reaction RuCp2* + O* → Ru(cyclo[CCHCHCHCH])(Cp)* + OH* on Ru(10-15) precovered with 8.9 O per nm², 1.69 nm² cell; rev-vdW-DF2 (remark: this method missed its lab check on clean surfaces' barriers; the layer has a lower arrangement that the search missed; the barrier may be far too high, as the path may not begin at the reactant's lowest pose; the layer rearranges into a higher form than its reference, and a lower one may exist; the search may have missed a lower arrangement of the layer; the clean surface's cell may differ in width); difference in gas-referenced transition-state energy between the covered and clean surfaces (covered − clean) 2.64 eV
the aqueous cleavage of the Ge-Ge bond of Ge(GeH3)2(OH)-GeH3 (a cluster model of germanium) by F⁻ with NH4⁺, 3 further explicit waters, etchant at 1 mol/L, its parts already together, direct path with no adduct; ωB97M-V/SMD//B3LYP-D4 (remark: this method missed its lab check; ωB97M-V's barriers for Ge and SiGe are far above those from measured etch rates); Gibbs free energy barrier at 25 °C (largest rise from the reactants or any preceding minimum) 130.8 kJ/mol; log10 of the Eyring rate constant per bond (s⁻¹) at 25 °C and 1 M preassociated etchant -10.1